Computed values

At the HSE06 hybrid DFT level, C₈H₈N₂S in P-1, #2 shows a calculated smallest valence-to-conduction band separation at the same k-point of 3.01 eV and a calculated SOC-corrected band gap of 2.95 eV.
According to r2SCAN meta-GGA, SrAg(SeO₃)₂ in C2/c, #15 has a mean atoms-in-molecules (AIM) basin volume for Ag of 18.2 Å3, a mean atoms-in-molecules (AIM) basin volume for Sr of 17.4 Å3, a mean atoms-in-molecules (AIM) basin volume for Se of 15.6 Å3 and a mean atoms-in-molecules (AIM) basin volume for O of 16.2 Å3.
According to r2SCAN+U, Ca₂FeWO₆ in P-1, #2 has an n-type DOS effective mass of 5.4 m0, an effective conduction band density of states (300 K) of 3.1e+20 cm^-3, an energy offset of the next same-spin conduction band of 0.15 eV, a mh* of 8.2 m0, a hole density-of-states effective mass of 12 m0 and a 300 K effective density of valence-band states NV of 1.1e+21 cm^-3.
According to r2SCAN meta-GGA, Na₄PmTb₃S₈ in R-3m, #166 has a formation energy relative to the convex hull of 2 meV atom⁻¹ and a mass density of 4.35 g/cm^3.
At the r2SCAN+U level, Sr₂YMoO₆ in C2/m, #12 shows a shear modulus of elasticity of 62.0 GPa, a modulus of elasticity in tension of 163 GPa, a Poisson coefficient of 0.31, a mass density of 5.42 g/cm^3, a bulk modulus of 146 GPa and an elastic anisotropy index Aᵁ of 0.61.
According to r2SCAN+rVV10 shifted to the HSE06 gap, MnN2Cl2 in C2/m has a refractive index in the long-wavelength limit of 1.64, an ε∞ of 2.70, a n at 589 nm of 1.66, a long-wavelength birefringence of 0.081, a Δn at 589 nm of 0.083 and a Vd of 49.
At the GW (G0W0 from r2SCAN) level, FeZrF6 in P-1 shows a calculated smallest valence-to-conduction band separation at the same k-point of 5.33 eV, a calculated SOC-corrected band gap of 5.30 eV, a QP renormalization factor Z_VBM of 0.72 and a quasiparticle residue at the bottom of the conduction band of 0.73.
At the r2SCAN+rVV10 level, SrAc₂S₄ in I-42d, #122 shows an E_f of -2.6 eV atom⁻¹.
According to r2SCAN+U, BaWF₆ in C2/m, #12 has a Weiss temperature of 1.1 K.
At the r2SCAN+U shifted to the HSE06 gap level, SrLaMnTiO6 in Pc shows a refractive index at 589 nm at 51° to the c axis of 2.29, a nb(589 nm) of 2.37 and a n(589 nm) at 15° from the a axis of 2.38.
At the r2SCAN+U+rVV10 level, K4MnBr6 in R-3c shows an n-type DOS effective mass of 0.39 m0, an effective conduction band density of states (300 K) of 6.2e+18 cm^-3, an energy offset of the next same-spin conduction band of 0.18 eV, a mh* of 3.7 m0, a hole density-of-states effective mass of 6.9 m0 and a 300 K effective density of valence-band states NV of 4.5e+20 cm^-3.
At the r2SCAN meta-GGA level, NiPd₂S₂ in Ibam, #72 shows an absorption cross section per particle volume (C_abs/V) for a small sphere immersed in water, 400 to 700 nm of 20 μm²/μm³ and an absorption cross section per particle volume (C_abs/V) for a small sphere immersed in water, 700 to 1350 nm of 5.2 μm²/μm³.
At the r2SCAN meta-GGA level, La2Ir3AuSn4 in P-4m2 shows a density of states at the Fermi energy of 0.55 per eV per atom.
At the r2SCAN meta-GGA level, pyrochlore La2Ti2O7 in Fd-3m shows a lanthanum 5d occupation number per atom of 1.1, a centroid of the occupied La 5d PDOS (E_VBM = 0) of -2.65 eV, a lanthanum 4f occupation number per atom of 0.2, a centroid of the occupied La 4f PDOS (E_VBM = 0) of -1.61 eV, a titanium 3d occupation number per atom of 1.9 and a centroid of the occupied Ti 3d PDOS (E_VBM = 0) of -2.74 eV.
According to r2SCAN meta-GGA, Y3Zn2Al in P4/mmm has a V/N of 23 Å3/atom.
According to r2SCAN meta-GGA, Hf₃IrZn₂ in P-3m1, #164 has a R at λ = 450 nm of 49 %, a R at λ = 550 nm of 54 %, a R at λ = 633 nm of 55 % and a R at λ = 650 nm of 56 %.
At the r2SCAN+U level, yavapaiite (ferric potassium sulfate) shows a hole effective mass mh* at 25° from [100] of 4.3 m0, a hole mass along the b-axis of 4.8 m0 and a hole eff. mass (25° from ab-plane normal) of 14 m0.
According to r2SCAN meta-GGA, CaPdSn₄ in P2₁/m, #11 has a total DOS at the Fermi energy calculated with SOC of 0.43 per eV per atom.
At the r2SCAN meta-GGA level, YHS in P-6m2, #187 shows an EFG tensor eigenvalue Vzz for S of 1.71 ×10²¹ V/m², a S-site field-gradient asymmetry parameter of 0.00, a S quadrupolar coupling constant CQ (absolute value) of 2.87 MHz and a highest pure quadrupole resonance frequency of sulfur of 1.44 MHz.
According to r2SCAN meta-GGA, Y₅Pd₂As in I4/mcm, #140 has a mean atoms-in-molecules (AIM) basin volume for Y of 18.7 Å3, a mean atoms-in-molecules (AIM) basin volume for Pd of 31.9 Å3 and a mean atoms-in-molecules (AIM) basin volume for As of 36.4 Å3.
At the HSE06 hybrid DFT level, TlMnGaF₆ in P312, #149 shows a calculated E_gap of 5.0 eV.
According to r2SCAN meta-GGA, La₂Rh₄SnSb₃ in P-4m2, #115 has a Sb 5p partial density of states at the Fermi level per eV per Sb atom of 0.32.
According to r2SCAN+U, orthorhombic copper(II) tantalate has a formation energy relative to the convex hull of 0.0 meV atom⁻¹, a mass density of 8.13 g/cm^3 and a DFT+SOC formation energy of -2.666 eV atom⁻¹.
At the r2SCAN+rVV10 level, Tl₄PoSe₅ in I4/m, #87 shows a Drude plasma energy ħΩ_p of 3.76 eV, an rms band velocity at the Fermi level of 5.66 ×10⁵ m/s, a ρ·λ of 20.5 ×10⁻¹⁶ Ω m², a smallest intraband plasma frequency of 2.87 eV, a maximum plasma frequency of 5.09 eV and a ρ0λ along the best axis of 11.8 ×10⁻¹⁶ Ω m².